Calculated properties

| compound | case | theory | remark | energy difference ΔE with respect to N at the surface adsorption site [eV] |
|---|---|---|---|---|
| N at a subsurface interstitial site of Pt(111) | 5 N* per cell, areal density 10.6 nm⁻², weakest-binding one moved to its minimum-energy site in the first 2.15 Å under the surface, other N* staying adsorbed | rev-vdW-DF2 | this method missed its lab check on pure metals; reference state: metastable, as a structure with two adatoms bonded lies lower | 0.19 |
| subsurface interstitial N under the Mo(100) surface | the most weakly bound atom of an adsorbed layer of 5.0 N atoms/nm² (4 per cell), with the others left on the surface, most stable site 2.15 to 4.3 Å deep | rev-vdW-DF2 | this method missed its lab check on pure metals | 2.01 |
| interstitial nitrogen just below the scandium-terminated (010) surface of ScSi | axes c < a < b, the most weakly bound atom of an adsorbed layer of 5.2 N atoms/nm² (3 per cell), with the others left on the surface, most stable site 2.15 to 4.3 Å deep | BEEF-vdW on rescaled rev-vdW-DF2 geometries | the same calculation in rev-vdW-DF2 missed its lab check on pure metals | 0.01 |
| subsurface interstitial N under the Si/Ti-terminated C54-TiSi2(131) surface | axes a < b < c, the most weakly bound atom of an adsorbed layer of 5.4 N atoms/nm² (4 per cell), with the others left on the surface, most stable site 2.15 to 4.3 Å deep | BEEF-vdW on rescaled rev-vdW-DF2 geometries | the same calculation in rev-vdW-DF2 missed its lab check on pure metals | 1.86 |
| subsurface interstitial N under the Si-terminated TaSi2(10-12) surface | the most weakly bound atom of an adsorbed layer of 4.9 N atoms/nm² (5 per cell), with the others left on the surface, most stable site 2.15 to 4.3 Å deep | r2SCAN+rVV10 on rescaled rev-vdW-DF2 geometries | the same calculation in rev-vdW-DF2 missed its lab check on pure metals | 1.76 |
| N absorbed interstitially just beneath the CoSi(100) surface with Co/Si termination | N coverage 10.3 atoms/nm² (8 per cell), most weakly bound atom at its most stable site 2.15–4.3 Å below the surface, the rest staying adsorbed | rev-vdW-DF2 | this method missed its lab check on pure metals; a whole plane shifted sideways, so it may depend on the slab's size; metastable, as a structure with a displaced host atom lies over 1 eV lower; reference state: metastable, as a structure with another adatom moved lies over 1 eV lower | 1.79 |